formula; space group; system; functional; remark; result
boron nitride (BN); F-43m; B replacing N at a full screw dislocation, Burgers vector 1/2⟨110⟩, line along ⟨110⟩, lowest core structure found, one defect per 10.2 Å of line; HSE06 on r2SCAN geometries; the same calculation in r2SCAN missed its lab check in Si; "segregation energy to the dislocation with E_F at VBM + 1.71 eV, sign chosen so that positive means attraction 3.94 eV; segregation energy to the dislocation with E_F at VBM + 4.51 eV, sign chosen so that positive means attraction 1.82 eV"
freestanding (111)-oriented Hf0.5Zr0.5O2 thin film 6 cation layers thick, cut from the ferroelectric orthorhombic Pca2_1 phase; -; polar axis c, Hf and Zr in alternate planes, with 1 × (OH⁻ added on the positive face and H⁺ added on the negative face), doped with 2 La for Hf and 1 O vacancy per 45 Å² cell, dopants in the outermost cation layer at the polarization's negative face; r2SCAN+rVV10; not checked against measurements; energy of solution of lanthanum from hexagonal La2O3, forming monoclinic HfO2 -0.750 eV per La
silicon carbide (SiC); P6_3mc; decohesion between adjacent (0001) planes, 6H polytype, cut between atomic planes 1.89 Å apart, with Si outermost on one side and C on the other; DFT-r2SCAN; may depend on the slab's thickness; ideal work of separation (rigid, fully separated) 7.485 J/m^2
molybdenum (Mo); Im-3m; random distribution of Zn on the Mo sublattice, 12.0 per 100 lattice sites, atoms at rest, averaged over directions; r2SCAN + Kubo-Greenwood on PBEsol geometries; -; "residual resistivity ρ_0 69.4 μΩ-cm; ρ_res/c (c = defect concentration) 5.8 μΩ cm per % of sites"
pristine Ru(0001); -; "C atom (bonded to H, O and 2 C; C-O 1.42 Å, C-C 1.52 Å) of intact adsorbed Hf(OiPr)4, coverage 0.63 per nm²"; r2SCAN ΔSCF on r2SCAN+rVV10 geometries; "its lab check passed, but had no case like this; a charge-transfer final state, so the main line may lie higher"; C 1s binding energy (referenced to the Fermi level, calibrated to one measured line) 286.39 eV
bilayer of GaSe-type GaInS2 (S-In-Ga-S from the bottom) on ZrS2 in AbC CbbC stacking; -; sites lettered from the bottom, anions in capitals, strained to a common lattice; optB86b-vdW; not checked against measurements; "energy relative to AbC AccA stacking 70.87 meV per unit cell; vdW gap d_vdW (atomic plane to atomic plane) 3.519 Å; electrostatic potential step Δφ across the slab (vacuum above minus below) 481.1 mV"
amorphous In-Ga-Zn-O (In:Ga:Zn = 10:1:1); -; "In atom (bonded to 5 O; to 6 O without the defect; 2.28 Å from the defect) at an O vacancy (charge +2; the missing O was bonded to 2 In and 1 Zn; nearest metals Zn at 2.2 Å, In at 2.3 Å, In at 2.9 Å, Ga at 3.0 Å and In at 3.6 Å)"; DFT-r2SCAN; "such values missed their lab check, which had only other elements; a learned potential made the glass"; "nuclear quadrupole interaction constant C_Q(¹¹⁵In) -222 MHz; electric field gradient asymmetry parameter 0.74"
diamond (carbon); -; substitutional aluminum adjacent to substitutional magnesium, charge +1, spin 1, about C3v symmetry, nucleus: C with 4 C at 1.49 to 1.55 Å, 1.49 Å from the atom with the most spin, mean of 3 alike; DFT-HSE06; -; "isotropic HFCC for ¹³C -8.16 MHz; b(¹³C) (where A∥ = a + 2b) 0.77 MHz; net spin within the atom's Voronoi cell -0.003 electrons; N_s↑ − N_s↓ in the atom's PAW sphere -0.002 electrons; N_p↑ − N_p↓ in the atom's PAW sphere -0.007 electrons"
a shorted capacitor of wurtzite Zn0.67Mg0.33O (0001) between Ti-ended TiC(111) electrodes; -; 8 cation planes thick, ordered alloy with zigzag chains of the rarer cation, rock-salt TiC strained to fit the film, single domain, at the interface that the polarization points away from; r2SCAN+rVV10; "not checked against measurements; the electrode is strained by up to 6.1%; an interface reacted"; "interfacial O–Ti contact density (O in the film, Ti in the electrode) 11.0 per nm²; shortest O(film)–Ti(electrode) distance 1.97 Å; average O(film)–Ti(electrode) contact distance 1.97 Å; interfacial Zn–Ti contact density (Zn in the film, Ti in the electrode) 22.0 per nm²; shortest Zn(film)–Ti(electrode) distance 3.23 Å; average Zn(film)–Ti(electrode) contact distance 3.23 Å"
chlorinated monoclinic HfO2(-111), with 9.2 Cl per nm²; -; ligand transfer Cl* + Zn(CH3)2 → CH3* + ZnCl(CH3), which hands CH3 to a top Hf atom (originally bonded to 4 O and 3 Cl), 1.31 nm² cell; ωB97M-V//r2SCAN+rVV10; "not checked against measurements; includes the strain of a crowded layer"; "adsorption energy of the unreacted molecule (negative = exothermic) -0.42 eV; E_rxn for the most stable form of the surface found, isolated reactants to isolated products 0.43 eV"
monoclinic gallium oxide; -; lithium dopant on a gallium site adjacent to a nitrogen dopant on an oxygen site, charge 0, spin 1/2, on the O site with 3 Ga at a mean 1.91 Å and the Ga site with 6 O at a mean 2.00 Å, about C1 symmetry, nucleus: O with 3 Ga at 1.83 to 1.94 Å, 2.83 Å from the atom with the most spin; DD-PBE0 on HSE06 geometries; -; "a_iso(¹⁷O) -6.73 MHz; axial component of the ¹⁷O hyperfine tensor, (A∥ − A_iso)/2 -3.22 MHz; oxygen-17 quadrupole coupling constant (QCC) 6.72 MHz; net spin within the atom's Voronoi cell 0.017 electrons"
hydroxylated α-Al2O3(0001) (5.1 terminal OH/nm², 5.1 bridging OH/nm²); -; "C atom (in C3H9Si; bonded to 3 H and Si; one of 3 alike) of reacted SiMe3Cl (split into C3H9Si (on O) and Cl (on Al)), coverage 0.73 per nm²"; HSE06 ΔSCF on r2SCAN+rVV10 geometries; "not checked against measurements; other products may be lower"; shift of the carbon 1s binding energy from that of carbon bonded to 3 H and one Si in trimethylsilyl chloride vapour 0.36 eV
amorphous Ga-Zn oxide (Ga:Zn = 1:2); -; O atom (bonded to 3 Ga at 1.84 to 1.92 Å), defect-free, quenched sample 7; LAK on r2SCAN geometries; "such values missed their lab check; a learned potential made the glass"; oxygen-17 quadrupolar coupling C_Q 5.26 MHz
hydrogen interstitial (H_i) in amorphous In-Sn oxide with In:Sn = 1:1; -; Fermi level at the conduction band minimum, against ½H2; DFT-r2SCAN; "a learned potential made the glass; not checked against measurements; some of its traps are shallow in r2SCAN, and may ionise in a larger cell"; standard deviation of the formation energy over sites, charge state -1 0.29 eV
wurtzite CdS; P63mc; Se on S's site; DFT-HSE06; -; single stable charge state of the dopant 0.00 e
amorphous InGaZnO4 surface with 6.9 OH groups per nm²; -; band of the antisymmetric Zn-O stretch of O bonded to Hf and two Zn (one mode per cell) at the reacting site after the step O-H* + O-HfCl3* → (O)2HfCl2* + HCl (earlier: HfCl4 binds at O-H and loses Cl as HCl), 1.2 nm² cell; r2SCAN+rVV10; "such values missed their lab check in r2SCAN+rVV10; one small patch, and a learned potential made the glass; the product may have lower forms; less sure, as it couples to atoms that were held"; "wave number (harmonic) 433 cm^-1; ω_harm (D in place of H) 434 cm^-1"